First-principles data

α-quartz SiO2(0001) with 9.7 geminal silanols per nm² and an OH-for-F exchange density of 9.7 nm⁻², one impact of a neutral 50 eV Ar atom, incident along the surface normal, on a trajectory passing 1.19 Å from the F atom 1.3 Å above the top and 1.39 Å from the Si atom at the top, substrate at 0 K, at the moment of maximum force on the projectile by PBEsol on r2SCAN geometries (remark: not checked against measurements; one trajectory, not a mean) → system potential energy measured from that of the unperturbed target and the free projectile 22.44 eV
reaction Ir(cod)(Cp)* → Ir(cyclo[CCHCHCHCH])(cod)* + H* on Ir(111) precovered with 1.2 (Cp) per nm², 1.61 nm² cell, cod: 1,5-cyclooctadiene by optB88-vdW//rev-vdW-DF2 (remark: the same calculation in rev-vdW-DF2 missed its lab check on clean surfaces' barriers; it binds differently on the clean surface) → ETS(covered) − ETS(clean), both relative to the gas phase 0.37 eV
fluorinated (-111) facet of m-ZrO2 carrying 18.0 F per square nanometre, ligand transfer F* + In(CH3)3 → CH3* + InF(CH3)2, which hands CH3 to a top Zr atom (originally bonded to 5 F and 3 O), 1.33 nm² surface cell by r2SCAN+rVV10 (remark: not checked against measurements; the starting site has a lower form; the surface is metastable, as it has a lower form) → E_ads before reaction (negative = bound) -0.63 eV, reaction energy ΔE = E(separated products) − E(separated reactants) 0.99 eV, ΔE from separated reactants to adsorbed products, prior to desorption -0.36 eV, desorption energy (E_des) of the gas-phase product 1.35 eV
ZB gallium(III) arsenide, W_i defect, spin magnetic moments of 3 and 2 μB in charge states +3 and +2, respectively by HISS (remark: from an extrapolated curve; such barriers missed their lab check, and real ones can be far lower) → classical electron trapping barrier from configuration-coordinate potential energy curves, defect charge +3 before capture 2.26 eV
bare (111) surface of cubic bixbyite In2O3, Hf atom (bonded to 4 Cl, and to O of the surface) of intact adsorbed HfCl4, coverage 0.56 × 10¹⁴ cm⁻² by r2SCAN ΔSCF on r2SCAN+rVV10 geometries (remark: not checked against measurements; partly dissociated, with a bond stretched by over 18%; at best metastable, as a reacted form is lower; less sure for a transition metal in a compound) → Hf 4f7/2 BE shift from Hf with 4 bonded Cl neighbors in HfCl4 vapor -2.27 eV, initial-state part of BE(Hf 4f7/2) − BE(4f7/2 of Hf bonded to 4 Cl in HfCl4 gas) -1.19 eV, core-hole screening part of the Hf 4f7/2 CLS relative to Hf coordinated to 4 Cl in an isolated HfCl4 molecule -1.08 eV
dissociation of adsorbed Al(CH3)F into adsorbed Al(CH3) and F on the Al/Ru-terminated RuAl(110) surface by harmonic transition-state theory on RPBE//rev-vdW-DF2 → lg(k_fwd/s⁻¹) at 200 °C 8.6, lg(k_fwd/s⁻¹) at 300 °C 9.6, lg(k_fwd/s⁻¹) at 400 °C 10.3, log10 kb (s⁻¹ per site, unit coverages) at 300 °C 13.1
AlN:Pb (P63mc, [Pb] = 1.3×10²¹ cm⁻³, 2.78% of Al sites), neutral dopants on a regular lattice, r2SCAN cell of the dopant-free crystal, SOC off by r²SCAN (remark: not checked against measurements) → theoretical average majority-spin Pb s-level energy in the gap above the valence-band edge 2.67 eV, theoretical lower band edge of the majority-spin Pb s defect band within the gap, above EV 2.50 eV, theoretical top of the majority-spin Pb s level in the gap above the valence band edge 2.76 eV, occupation of the in-gap Pb s level in the majority-spin channel 100 %, Pb site projection of the spin-majority Pb s-derived gap state 34 %
TaI5/Si-terminated TaSi2(10-12) with an Cl precoverage of 7.9 nm⁻², surface cell area 1.53 nm² by rev-vdW-DF2 (remark: the surface itself rearranges; the layer rearranges into a lower form than its reference; an adsorbed state may be short-lived; may include a further rebuilding of the surface) → q_ads (Bader) 0.06 e, change in surface work function after adsorption -0.26 eV, top harmonic vibrational frequency of the adsorbed species 215 1/cm